Calculated properties

## C12H12N2O2 (C2/c)
r2SCAN+rVV10 results
nearest-neighbour C–H distance: 1.08 Å
nearest-neighbour O–N distance: 1.29 Å
nearest-neighbour C–N distance: 1.36 Å
d_NN(C–C): 1.38 Å

## GaZn2PN4 (I-4)
r2SCAN results
electron DOS effective mass: 0.30 m0
300 K effective density of conduction-band states N_C: 4.1e+18 cm^-3
splitting between the lowest and second-lowest conduction bands: 0.95 eV
hole eff. mass: 1.1 m0
valence-band density-of-states effective mass: 2.9 m0
300 K effective density of valence-band states N_V: 1.2e+20 cm^-3

## In3AgRh2La3 (P-62m)
r2SCAN results
imaginary part of the dielectric constant due to interband transitions at 3 eV: 14
imaginary part of the dielectric constant due to interband transitions at 5 eV: 6.2

## AuIrZr2 (P4/mmm), 193Ir Mössbauer parameters
r2SCAN results
Ir IS vs. Ir metal: 1.30 mm/s

## RhAuF5 (C2/c)
r2SCAN results
hole effective mass along the b axis: 2.0 m0
hole mass 3° off the ab-plane normal: 2.5 m0
hole effective mass m_h* at 3° from [100]: 4.8 m0

## C16H16ClNO2S2 (Pc)
r2SCAN+rVV10 results
average Bader charge of C: 0.18 e
average Bader charge of H: 0.06 e
average Bader charge of O: -1.20 e
average Bader charge of N: -1.25 e
average Bader charge of S: 0.06 e
average Bader charge of Cl: -0.24 e

## Hf2IrAu (P4/mmm)
r2SCAN results
Re ε_r at 633 nm wavelength: -8.2
imaginary dielectric function ε_2(633 nm): 9.0

## SnMgGe2O6 (C2/c)
r2SCAN results
effective mass of electrons at an angle of 9° to the crystallographic c axis: 0.55 m0
b-axis electron effective mass: 1.2 m0
electron effective mass m* along a direction tilted 9° from the reciprocal axis a*: 3.3 m0

## AlRb2BS4 (Fddd)
r2SCAN+rVV10 results
nearest-neighbour B–S distance: 1.97 Å
nearest-neighbour Al–S distance: 2.22 Å
nearest-neighbour Rb–S distance: 3.34 Å

## Pt7Sr3Si2 (R-3m)
r2SCAN results
atomic volume: 19.0 Å3/atom

## Au2La3 (P4/mbm)
r2SCAN results
atomic volume: 29.2 Å3/atom

## SnNiTe4 (P2/m)
r2SCAN+rVV10 results
400–700 nm absorption cross section per volume of a sphere in water in the small-particle limit: 19 μm²/μm³
700–1350 nm absorption cross section per volume of a sphere in water in the small-particle limit: 3.8 μm²/μm³

## Mn3P2 (C2/m)
r2SCAN results
ΔE_f: -0.56 eV per atom

## SnIrCa (P-62m)
r2SCAN results
imaginary part of the dielectric constant due to interband transitions at 0.5 eV: 74
imaginary part of the dielectric constant due to interband transitions at 0.75 eV: 48
imaginary part of the dielectric constant due to interband transitions at 1 eV: 46
imaginary part of the dielectric constant due to interband transitions at 1.25 eV: 29
imaginary part of the dielectric constant due to interband transitions at 1.5 eV: 22
imaginary part of the dielectric constant due to interband transitions at 2 eV: 17

## Ag2GeSiSe4 (Pmn21)
r2SCAN+rVV10 results
electron DOS effective mass: 1.0 m0
300 K effective density of conduction-band states N_C: 2.6e+19 cm^-3
splitting between the lowest and second-lowest conduction bands: 0.08 eV
hole eff. mass: 0.52 m0
valence-band density-of-states effective mass: 1.4 m0
300 K effective density of valence-band states N_V: 4.1e+19 cm^-3

## Rb2Au2Sn (C2/c)
r2SCAN results
resistivity–mean free path product along the worst axis: 68.2 ×10⁻¹⁶ Ω m²